At the r2SCAN+rVV10 level, Pn-3m Ag2O(110) on R-3c AlF3(10-14) shows a work of separation of 0.25 J/m², a shortest distance across of 2.75 Å and an interface dipole of 0.21 eV.
At the r2SCAN+rVV10 level, Co2Si(101) on Nb3B2(111) shows a work of separation of 5.05 J/m², a shortest distance across of 1.98 Å and a contact potential of 0.82 eV.
At the r2SCAN+rVV10 level, AlF3(11-20) on Bi2Se3O10(110) shows a work of separation of 0.76 J/m², a shortest distance across of 1.85 Å and an interface dipole of 2.15 eV.
At the r2SCAN+rVV10 level, hexagonal C(0001) on BaSi2O5(100) (remark: this method failed a lab check: work of separation) shows a work of separation of 0.28 J/m².
According to r2SCAN+rVV10, NbGe2(10-10) on ScSb(100) has a work of separation of 1.55 J/m², a shortest distance across of 2.88 Å and a contact potential of -0.47 eV.
At the r2SCAN+rVV10 level, Hf2Si(101) on TmMg(100) shows a work of separation of 2.73 J/m², a shortest distance across of 2.77 Å and a contact potential of 0.34 eV.
At the r2SCAN+rVV10 level, R-3m PtCoO2(01-12) on P-3m1 Ta2C(01-11) shows a work of separation of 3.19 J/m², a shortest distance across of 2.00 Å and a contact potential of 0.42 eV.
At the r2SCAN+rVV10 level, hexagonal CdSe(10-10) on HgCdTe2(100) [zincblende (110)] shows a work of separation of 0.26 J/m², a shortest distance across of 2.80 Å and an interface dipole of 0.47 eV.
According to r2SCAN+rVV10, NiAs(10-10) on GaSe(0001) (P63/mmc) (remark: this method failed a lab check: work of separation) has a work of separation of 0.28 J/m².
According to r2SCAN+rVV10, Au(001) on ZrSiO4(100) (zircon structure) (remark: this method failed a lab check: a work of adhesion's change between two substrates) has a work of separation of 0.72 J/m², a work of adhesion (at most twice the metal's surface energy) of 0.72 J/m² and a contact angle of 119 degrees.
At the r2SCAN+rVV10 level, Y6WO12(10-11) on AlNbO4(110) shows a work of separation of 1.81 J/m², a shortest distance across of 1.86 Å and an interface dipole of -1.23 eV.
At the r2SCAN+rVV10 level, Rh(111) on NiSi(111) (MnP structure) (remark: this method failed its lab check) shows a work of separation of 4.70 J/m², a work of adhesion (at most twice the metal's surface energy) of 4.70 J/m² and a contact angle of 40 degrees.
According to r2SCAN+rVV10, V3Sb(110) on V(110) has a work of separation of 5.23 J/m², a shortest distance across of 2.13 Å and a contact potential of -1.15 eV.
According to r2SCAN+rVV10, CrO2(100) on Sb2Te3(0001) (remark: this method failed a lab check: work of separation) has a work of separation of 0.34 J/m².
At the r2SCAN+rVV10 level, Hf3AlN(010) on YMg(110) shows a work of separation of 2.75 J/m², a shortest distance across of 2.94 Å and a contact potential of 0.62 eV.
At the r2SCAN+rVV10 level, TaIr3(111) on BaNiO3(10-10) (remark: this method failed a lab check: work of separation) shows a work of separation of 1.85 J/m².
At the r2SCAN+rVV10 level, Ti-terminated TiB2(0001) covered by CuAu(101) shows a work of separation of 4.19 J/m², a work of adhesion (at most twice the metal's surface energy) of 2.81 J/m², a contact angle of 0 degrees and a spacing of 2.21 Å.
According to r2SCAN+rVV10, Tl(0001) on B6O(0001) (remark: this method failed a lab check: work of separation) has a work of separation of 1.84 J/m².
According to r2SCAN+rVV10, Pd(100) on AlInN2(010) [wurtzite (10-10)] (remark: this method failed a lab check: work of separation) has a work of separation of 2.99 J/m².
At the r2SCAN+rVV10 level, HfC(100) on ScB2(10-11) shows a work of separation of 2.21 J/m², a shortest distance across of 1.72 Å and a contact potential of 0.34 eV.
According to r2SCAN+rVV10, NaHF2(01-12) on SrBiO3(010) has a work of separation of 0.62 J/m², a shortest distance across of 2.31 Å and an interface dipole of -0.05 eV.
According to r2SCAN+rVV10, Fm-3m ZrO2(111) on I-42d ZnSnSb2(101) has a work of separation of 0.42 J/m², a shortest distance across of 2.06 Å and an interface dipole of -0.61 eV.
At the r2SCAN+rVV10 level, Bi2Se3O10(100) on Si3Ge(110) [diamond structure (100)] shows a work of separation of 1.84 J/m², a shortest distance across of 1.57 Å and an interface dipole of 2.68 eV.
At the r2SCAN+rVV10 level, P-4m2 CdZnTe2(100) [zincblende (110)] on F-43m SiGe(110) shows a work of separation of 1.14 J/m², a shortest distance across of 2.36 Å and an interface dipole of -0.56 eV.
At the r2SCAN+rVV10 level, P4/mmm MnPt(110) on R-3m RbDyS2(0001) (remark: this method failed a lab check: work of separation) shows a work of separation of 0.38 J/m².
According to r2SCAN+rVV10, cubic GeTe(110) on AgCuS(010) has a work of separation of 0.46 J/m² and a shortest distance across of 2.45 Å.
At the r2SCAN+rVV10 level, CoPt(101) on SrSn(010) shows a work of separation of 1.82 J/m², a shortest distance across of 2.79 Å and a contact potential of 3.22 eV.
According to r2SCAN+rVV10, P63/mmc AgAlO2(10-10) on Ibam Ba2ZnAs2(110) has a work of separation of 0.72 J/m², a shortest distance across of 2.50 Å and an interface dipole of 1.35 eV.
At the r2SCAN+rVV10 level, BPO4(100) on InSb(100) shows a work of separation of 0.20 J/m², a shortest distance across of 2.68 Å and an interface dipole of -0.52 eV.
At the r2SCAN+rVV10 level, IrO2(110) covered by Pd(001) shows a work of separation of 2.30 J/m², a work of adhesion (at most twice the metal's surface energy) of 2.30 J/m², a contact angle of 85 degrees and a spacing of 1.50 Å.
At the r2SCAN+rVV10 level, Ni2Si(001) on ScTaO4(110) (remark: this method failed a lab check: work of separation) shows a work of separation of 1.74 J/m².
At the r2SCAN+rVV10 level, Sc2C(01-11) on CdTe(100) (remark: this method failed a lab check: work of separation) shows a work of separation of 1.28 J/m².